* Pb<sub>2</sub>CGe (R3m, rhombohedral): PET-MAD-S 1.6 (machine-learned potential) formation energy from the elements 0.97 eV atom⁻¹
* NbTi<sub>3</sub>Si<sub>4</sub> (Pmmm, orthorhombic): r²SCAN formation energy from the elements -0.48 eV atom⁻¹